DFT results

- the second intermediate in the aqueous cleavage of the Si-N bond of Si(OH)3-NHSiH3 (a cluster model of silicon nitride) by H2O2 (keeping its O-O bond), 3 further explicit waters, etchant at 1 mol/L, associative path; at this point: adduct: ωB97M-V/SMD//B3LYP-D4 WBI of the Si–N bond to the leaving group 0.40, IAO net charge q(Si) of the central atom 1.85 e, IAO charge on the leaving N -0.94 e
- fifth intermediate in the aqueous cleavage of the Si-N bond of Si(NH2)3-NHSiH3 (a cluster model of silicon nitride) by H3PO4 with H3O⁺, 3 further explicit waters, etchant at 1 mol/L, its parts already together, associative path; at this point: adduct: ωB97M-V/SMD//B3LYP-D4 WBI of the Si–N bond to the leaving group 0.47, IAO net charge q(Si) of the central atom 1.74 e, IAO charge on the leaving N -0.92 e
- the third intermediate in the aqueous cleavage of the Si-N bond of Si(OSiH3)2(NH2)-NHSiH3 (a cluster model of silicon oxynitride) by acid hydrolysis with H3O⁺, 3 further explicit waters, etchant at 1 mol/L, associative path; at this point: adduct: ωB97M-V/SMD//B3LYP-D4 WBI of the Si–N bond to the leaving group 0.45, IAO net charge q(Si) of the central atom 1.84 e, IAO charge on the leaving N -0.93 e
- second intermediate in the aqueous cleavage of the Si-N bond of Si(NH2)2F-NH2 (a cluster model of silicon nitride) by acid hydrolysis with H3O⁺, 3 further explicit waters, etchant at 1 mol/L, associative path; at this point: adduct: ωB97M-V/SMD//B3LYP-D4 WBI of the Si–N bond to the leaving group 0.45, IAO net charge q(Si) of the central atom 1.82 e, IAO charge on the leaving N -0.77 e, bond order (Wiberg) of the new Si–O linkage 0.45
- sixth transition state in the aqueous cleavage of the Si-N bond of Si(NH2)3-NHSi(OH)3 (a cluster model of silicon nitride) by acid hydrolysis with H3O⁺, 3 further explicit waters, etchant at 1 mol/L, associative path; at this point: Si-N breaks: ωB97M-V/SMD//B3LYP-D4 WBI of the Si–N bond to the leaving group 0.15, IAO net charge q(Si) of the central atom 1.79 e, IAO charge on the leaving N -1.02 e
- fifth intermediate in the aqueous cleavage of the Si-N bond of Si(NH2)2(OH)-NHSiH3 (a cluster model of silicon nitride) by water (helped by acetic acid), 3 further explicit waters, etchant at 1 mol/L, associative path; at this point: adduct: ωB97M-V/SMD//B3LYP-D4 WBI of the Si–N bond to the leaving group 0.64, IAO net charge q(Si) of the central atom 1.75 e, IAO charge on the leaving N -1.19 e
- the fourth transition state in the aqueous cleavage of the Si-N bond of SiF-NH at a corner of the cage Si4(NH)6, whose other corners bear H (a cluster model of silicon nitride) by water (helped by H3PO4), 3 further explicit waters, etchant at 1 mol/L, associative path; at this point: Si-N breaks: ωB97M-V/SMD//B3LYP-D4 WBI of the Si–N bond to the leaving group 0.19, IAO net charge q(Si) of the central atom 1.87 e, IAO charge on the leaving N -1.00 e
- second transition state for Si–N bond breaking in aqueous silicon nitride etching by H2O with the aid of HF (cluster model Si(NHSiH3)2F-NHSiH3), 3 further explicit waters, etchant at 1 mol/L, associative path; at this point: 2 H transfers: ωB97M-V/SMD//B3LYP-D4 WBI of the Si–N bond to the leaving group 0.76, IAO net charge q(Si) of the central atom 1.78 e, IAO charge on the leaving N -1.18 e